DFT results

r²SCAN gives a Zn atom (bonded to 4 O; 3.60 Å from the defect) at an O vacancy (charge 0; the missing O was bonded to 2 In and 2 Zn; nearest metals Zn at 1.6 Å, Zn at 1.7 Å, In at 1.9 Å, In at 2.6 Å and Ga at 3.4 Å) in amorphous In-Ga-Zn-O (In:Ga:Zn = 2:1:2) (remark: such values missed their lab check; a learned potential made the glass) a C_Q (e²qQ/h) of ⁶⁷Zn of 9.8 MHz and a quadrupolar asymmetry parameter η_Q of 0.62.
HSE06 on r2SCAN geometries predicts that a Zn atom (bonded to 4 O at 1.95 to 2.05 Å) (the lower in coupling of 2 such) in amorphous In-Zn mixed oxide with a molar In-to-Zn ratio of 2:1 (pristine, quenched model 1) (remark: such values missed their lab check; a learned potential made the glass) has a C_Q (e²qQ/h) of ⁶⁷Zn of 17.4 MHz.
r²SCAN gives a Zn atom (bonded to 4 O; 3.49 Å from the defect) at an O vacancy holding one H (charge -1; as H on metal; the missing O was bonded to 1 In and 3 Zn; nearest metals Zn at 1.8 Å, Zn at 2.2 Å, In at 2.3 Å, Zn at 2.5 Å and Zn at 3.1 Å) in amorphous In-Zn mixed oxide with a molar In-to-Zn ratio of 1:5 (remark: such values missed their lab check; a learned potential made the glass; it may ionize in a larger cell; metals trap two of the electrons, and in HSE06 such forms are almost never as stable as charge +1) a C_Q (e²qQ/h) of ⁶⁷Zn of -19.5 MHz and a quadrupolar asymmetry parameter η_Q of 0.42.
LAK on r2SCAN geometries gives a Zn atom (bonded to 4 O at 1.91 to 1.99 Å) in amorphous In-Ga-Zn oxide (In:Ga:Zn = 1:3:6) (defect-free, quenched sample 2) (remark: such values missed their lab check; a learned potential made the glass) a C_Q (e²qQ/h) of ⁶⁷Zn of -14.1 MHz.